Simulation summary

compound & system & theory & remark & result \\
\hline
hydroxylated m-ZrO$_{2}$(-111) slab carrying 4.5 bridging OH per nm² & reaction O-H* + Hf(NMe2)4 → O-Hf(NMe2)3* + HNMe2 (Hf(NMe2)4 = tetrakis(dimethylamido)hafnium) at a full inhibitor layer of bis(dimethylamino)dimethylsilane (bound by SiMe2(NMe2)2 + H* → SiC4H12N* + C2H7N; 2.3 per nm²), 1.33 nm² supercell, gas pressure 10 Pa & transition-state theory on ωB97M-V//r²SCAN+rVV10 & not checked against measurements; from a constrained structure, not a true saddle; the final products' energy is unknown; the reference layer relaxed to a lower form; with estimated vibrations & log10(r$_{net}$ / s⁻¹) per site at 150 °C, competing reactions neglected -62.1; log10(r$_{net}$ / s⁻¹) per site at 250 °C, competing reactions neglected -51.8; log10(r$_{net}$ / s⁻¹) per site at 350 °C, competing reactions neglected -44.8 \\
methylated a-SiO$_{2}$ slab modeling SiOCH, bearing 2.8 Si-CH$_{3}$ groups and 1.4 OH groups per nm² & reaction O-H* + SiH(NMe2)3 → O-Si(NMe2)3* + H2 (SiH(NMe2)3 = tris(dimethylamino)silane), 1.45 nm² supercell, gas pressure 10 Pa & transition-state theory on optB88-vdW//r²SCAN+rVV10 & r2SCAN+rVV10 missed its lab check on sticking probabilities; one patch of a glass that a learned potential made; the slab may have a lower form; with estimated vibrations & log10(r$_{net}$ / s⁻¹) per site at 150 °C, competing reactions neglected -11.9; log10(r$_{net}$ / s⁻¹) per site at 250 °C, competing reactions neglected -10.3; log10(r$_{net}$ / s⁻¹) per site at 350 °C, competing reactions neglected -9.1; log10(r$_{net}$ / s⁻¹) per site at 450 °C, competing reactions neglected -8.3 \\
Si$_{0.5}$Ge$_{0.5}$(100)(2×1) at 1 ML H coverage (one H on each dimer atom) & reaction Si-H* + BCl3 → Si-Cl* + BHCl2, 1.22 nm² supercell, gas pressure 10 Pa & transition-state theory on optB88-vdW//r²SCAN+rVV10 & r2SCAN+rVV10 missed its lab check on sticking probabilities; one random arrangement of the alloy; with estimated vibrations & log10(r$_{net}$ / s⁻¹) per site at 150 °C, competing reactions neglected -2.8; log10(r$_{net}$ / s⁻¹) per site at 250 °C, competing reactions neglected -2.2; log10(r$_{net}$ / s⁻¹) per site at 350 °C, competing reactions neglected -1.8; log10(r$_{net}$ / s⁻¹) per site at 450 °C, competing reactions neglected -1.5 \\
amorphous Al$_{2}$O$_{3}$ with 7.2 OH/nm² & reaction O-H* + AlMe2(OiPr) → O-AlMe(OiPr)* + CH4 (AlMe2(OiPr) = isopropoxodimethylaluminium) at a full inhibitor layer of (dimethylamino)trimethylsilane (bound by SiMe3(NMe2) + H* → SiC3H9* + C2H7N; 2.7 per nm²), less one molecule per cell,, 1.11 nm² supercell, gas pressure 10 Pa & transition-state theory on r²SCAN+rVV10 & not checked against measurements; one patch of a glass that a learned potential made; the slab has a lower form; with estimated vibrations & log10(r$_{net}$ / s⁻¹) per site at 150 °C, competing reactions neglected 4.4; log10(r$_{net}$ / s⁻¹) per site at 250 °C, competing reactions neglected 4.3; log10(r$_{net}$ / s⁻¹) per site at 350 °C, competing reactions neglected 4.3 \\
amorphous Si$_{3}$N$_{4}$ surface with 4.3 NH$_{2}$ nm⁻² and 4.3 NH nm⁻² & reaction [CH3O3S]* + HfCl4 → Cl* + [CH3O3S]HfCl3 at a full inhibitor layer of methanesulfonic acid (bound by MeSO3H + NH2* → CH3SO3* + NH3; 3.4 per nm²), 1.16 nm² supercell, gas pressure 10 Pa & transition-state theory on ωB97M-V//r²SCAN+rVV10 & not checked against measurements; from a constrained structure, not a true saddle; its edge-sharing tetrahedra may be unusually reactive; one patch of a glass that a learned potential made; the slab has a lower form; with estimated vibrations & log10(r$_{net}$ / s⁻¹) per site at 150 °C, competing reactions neglected -10.2; log10(r$_{net}$ / s⁻¹) per site at 250 °C, competing reactions neglected -5.7; log10(r$_{net}$ / s⁻¹) per site at 350 °C, competing reactions neglected -3.3 \\
amorphous HfO$_{2}$ with 6.7 OH/nm² & reaction O-H* + EtI → O-C2H5* + HI (EtI = iodoethane), 1.19 nm² supercell, gas pressure 10 Pa & transition-state theory on r²SCAN+rVV10 & this method missed its lab check on sticking probabilities; one patch of a glass that a learned potential made; the saddle may be that of another motion & log10(r$_{net}$ / s⁻¹) per site at 150 °C, competing reactions neglected -3.8; log10(r$_{net}$ / s⁻¹) per site at 250 °C, competing reactions neglected -3.1; log10(r$_{net}$ / s⁻¹) per site at 350 °C, competing reactions neglected -2.6; log10(r$_{net}$ / s⁻¹) per site at 450 °C, competing reactions neglected -2.3 \\
clean TiN(100) & reaction Si2Cl6 → Si(SiCl3)Cl2* + Cl*, 1.16 nm² supercell, gas pressure 10 Pa & transition-state theory on r²SCAN+rVV10 & this method missed its lab check on sticking probabilities; a lower path may exist; an unconfirmed saddle; the adsorbed molecule has a nearly broken bond; the product can fall back, so it assumes a further step that takes 1 s; the product is barely a minimum; with estimated vibrations & log10(r$_{net}$ / s⁻¹) per site at 150 °C, competing reactions neglected -1.8; log10(r$_{net}$ / s⁻¹) per site at 250 °C, competing reactions neglected -1.5; log10(r$_{net}$ / s⁻¹) per site at 350 °C, competing reactions neglected -1.3; log10(r$_{net}$ / s⁻¹) per site at 450 °C, competing reactions neglected -1.2 \\
clean ruthenium (0001) surface & reaction RuO4 → RuO3* + O* at a full inhibitor layer of N,N-dimethylaniline (bound by PhNMe2 → C8H10N* + ½ H2; 1.9 per nm²), 1.57 nm² supercell, gas pressure 10 Pa & transition-state theory on r²SCAN+rVV10 & not checked against measurements; from a constrained structure, not a true saddle; other bonds change too; the inhibitors move aside, over an unknown barrier; with estimated vibrations & log10(r$_{net}$ / s⁻¹) per site at 150 °C, competing reactions neglected 4.3; log10(r$_{net}$ / s⁻¹) per site at 250 °C, competing reactions neglected 4.3; log10(r$_{net}$ / s⁻¹) per site at 350 °C, competing reactions neglected 4.2 \\
amorphous TiO$_{2}$ surface with 4.1 OH groups per nm² after Ru(tmm)(CO)$_{3}$ reacts with O-H* to form O-Ru(CO)$_{3}$(tmm·H)* & reaction Ru(CO)3(tmm·H)* + H2 → RuH(CO)3(tmm·H)* + H* (with that H on an atom that held the fragment, and then RuC7H8O3 leaves to the gas), 1.46 nm² supercell, gas pressure 10 Pa & transition-state theory on r²SCAN+rVV10 & not checked against measurements; a lower path may exist; an upper limit; one patch of a glass that a learned potential made & log10(r$_{net}$ / s⁻¹) per site at 150 °C, competing reactions neglected -10.7; log10(r$_{net}$ / s⁻¹) per site at 250 °C, competing reactions neglected -8.0; log10(r$_{net}$ / s⁻¹) per site at 350 °C, competing reactions neglected -6.2; log10(r$_{net}$ / s⁻¹) per site at 450 °C, competing reactions neglected -4.9 \\
a-MoO$_{3}$ surface (4.1 OH nm⁻²) representing the native oxide of molybdenum & reaction O-H* + Ru(EtCp)(NC4H4) → O-Ru(EtCp)* + pyrrole (Ru(EtCp)(NC4H4) = (ethylcyclopentadienyl)(pyrrolyl)ruthenium), 1.46 nm² supercell, gas pressure 10 Pa & transition-state theory on optB88-vdW//r²SCAN+rVV10 & r2SCAN+rVV10 missed its lab check on sticking probabilities; an upper limit; from a constrained structure, not a true saddle; one patch of a glass that a learned potential made; with estimated vibrations & log10(r$_{net}$ / s⁻¹) per site at 150 °C, competing reactions neglected 4.2; log10(r$_{net}$ / s⁻¹) per site at 250 °C, competing reactions neglected 4.2; log10(r$_{net}$ / s⁻¹) per site at 350 °C, competing reactions neglected 4.1; log10(r$_{net}$ / s⁻¹) per site at 450 °C, competing reactions neglected 4.1 \\
amorphous Ta2O5 with 4.7 OH per nm² & reaction O-[C5H13O2Si]* + Ru(EtCp)2 → O-Ru(EtCp)* + [C5H13O2Si]EtCp (Ru(EtCp)2 = bis(ethylcyclopentadienyl)ruthenium) at a full inhibitor layer of trimethoxy(propyl)silane (bound by Si(nPr)(OMe)3 + H* → SiC5H13O2* + CH4O; 1.6 per nm²), less one molecule per cell,, 1.27 nm² cell, gas at 10 Pa & transition-state theory on optB88-vdW//r²SCAN+rVV10 & not checked against measurements; from a constrained structure, not a true saddle; one patch of a glass that a learned potential made; the final products' energy is unknown; the slab has a lower form; with estimated vibrations & log10(r$_{net}$ / s⁻¹) per site at 150 °C, competing reactions neglected -51.4; log10(r$_{net}$ / s⁻¹) per site at 250 °C, competing reactions neglected -41.4; log10(r$_{net}$ / s⁻¹) per site at 350 °C, competing reactions neglected -35.1 \\
clean copper (111) surface & reaction [C4H9S]* + Ta(NMe2)5 → NMe2* + [C4H9S]Ta(NMe2)4 (Ta(NMe2)5 = pentakis(dimethylamido)tantalum) at a full inhibitor layer of butanethiol (bound by BuSH → C4H9S* + ½ H2; 6.1 per nm²), 1.48 nm² supercell, gas pressure 10 Pa & transition-state theory on r²SCAN+rVV10 & not checked against measurements; a surface atom is drawn up, over an unknown barrier; an inhibitor lifts off the surface, over an unknown barrier; from a constrained structure, not a true saddle; includes a rearrangement of the surface; the final products' energy is unknown; the top may be a constrained point on the way into the layer; with estimated vibrations & log10(r$_{net}$ / s⁻¹) per site at 150 °C, competing reactions neglected -36.5; log10(r$_{net}$ / s⁻¹) per site at 250 °C, competing reactions neglected -29.9; log10(r$_{net}$ / s⁻¹) per site at 350 °C, competing reactions neglected -25.3 \\
bare W(110) & reaction HfCl4 → HfCl3* + Cl* at a full inhibitor layer of butanoic acid (bound by nPrCOOH → C4H7O* + O* + ½ H2; 4.0 per nm²), less one molecule per cell,, 1.48 nm² cell, gas at 10 Pa & transition-state theory on r²SCAN+rVV10 & not checked against measurements; from a constrained structure, not a true saddle; the inhibitors move aside, over an unknown barrier; the product can fall back, so it assumes a further step that takes 1 s; with estimated vibrations & log10(r$_{net}$ / s⁻¹) per site at 150 °C, competing reactions neglected 4.0; log10(r$_{net}$ / s⁻¹) per site at 250 °C, competing reactions neglected 3.5; log10(r$_{net}$ / s⁻¹) per site at 350 °C, competing reactions neglected 3.1 \\
clean NiAl(110) & reaction HfCl4 → HfCl3* + Cl*, 0.92 nm² supercell, gas pressure 10 Pa & transition-state theory on optB88-vdW//r²SCAN+rVV10 & r2SCAN+rVV10 missed its lab check on sticking probabilities; the product can fall back, so it assumes a further step that takes 1 s & log10(r$_{net}$ / s⁻¹) per site at 150 °C, competing reactions neglected -4.6; log10(r$_{net}$ / s⁻¹) per site at 250 °C, competing reactions neglected -3.9; log10(r$_{net}$ / s⁻¹) per site at 350 °C, competing reactions neglected -4.9; log10(r$_{net}$ / s⁻¹) per site at 450 °C, competing reactions neglected -5.9 \\
amorphous Si$_{2}$N$_{2}$O (1.7 NH$_{2}$/nm², 3.4 OH/nm², 3.4 NH/nm²) & reaction N-H* + MoCl5 → N-MoCl4* + HCl at a full inhibitor layer of (dimethylamino)trimethylsilane (bound by SiMe3(NMe2) + H* → SiC3H9* + C2H7N; 2.5 per nm²), less one molecule per cell,, 1.18 nm² supercell, gas pressure 10 Pa & transition-state theory on HSE06-D3(BJ)//r²SCAN+rVV10 & not checked against measurements; its edge-sharing tetrahedra may be unusually reactive; its electronic state is in doubt; one patch of a glass that a learned potential made; the slab has a lower form; with estimated vibrations & log10(r$_{net}$ / s⁻¹) per site at 250 °C, competing reactions neglected -3.2; log10(r$_{net}$ / s⁻¹) per site at 400 °C, competing reactions neglected -2.9; log10(r$_{net}$ / s⁻¹) per site at 550 °C, competing reactions neglected -2.7 \\
clean cobalt (0001) surface & reaction Ti(NMe2)4 → Ti(NMe2)3* + NMe2* (Ti(NMe2)4 = tetrakis(dimethylamido)titanium), 0.84 nm² supercell, gas pressure 10 Pa & transition-state theory on rev-vdW-DF2//r²SCAN+rVV10 & this method missed its lab check on sticking probabilities; crowded by its periodic images; the product can fall back, so it assumes a further step that takes 1 s; the saddle may be that of another motion & log10(r$_{net}$ / s⁻¹) per site at 150 °C, competing reactions neglected -0.1; log10(r$_{net}$ / s⁻¹) per site at 250 °C, competing reactions neglected -1.9; log10(r$_{net}$ / s⁻¹) per site at 350 °C, competing reactions neglected -4.6; log10(r$_{net}$ / s⁻¹) per site at 450 °C, competing reactions neglected -6.4 \\
dimerized Si(100)-(2×1) surface saturated with one Cl atom per dimer atom & reaction Cl* + BuSH → SBu* + HCl (BuSH = butanethiol), 1.18 nm² supercell, gas pressure 10 Pa & transition-state theory on optB88-vdW//r²SCAN+rVV10 & r2SCAN+rVV10 missed its lab check on sticking probabilities; the saddle covers only part of the step & log10(r$_{net}$ / s⁻¹) per site at 150 °C, competing reactions neglected -4.9; log10(r$_{net}$ / s⁻¹) per site at 250 °C, competing reactions neglected -4.2; log10(r$_{net}$ / s⁻¹) per site at 350 °C, competing reactions neglected -3.8; log10(r$_{net}$ / s⁻¹) per site at 450 °C, competing reactions neglected -3.4 \\
clean molybdenum (110) surface & reaction MoOF4 → MoOF3* + F* at a full inhibitor layer of bis(dimethylamino)dimethylsilane (bound by SiMe2(NMe2)2 → SiC6H17N2* + ½ H2; 2.0 per nm²), 1.54 nm² supercell, gas pressure 10 Pa & transition-state theory on optB88-vdW//r²SCAN+rVV10 & not checked against measurements; its electronic state is in doubt; the inhibitors move aside, over an unknown barrier; the product can fall back, so it assumes a further step that takes 1 s; with estimated vibrations & log10(r$_{net}$ / s⁻¹) per site at 250 °C, competing reactions neglected 1.8; log10(r$_{net}$ / s⁻¹) per site at 400 °C, competing reactions neglected 1.4; log10(r$_{net}$ / s⁻¹) per site at 550 °C, competing reactions neglected 1.2 \\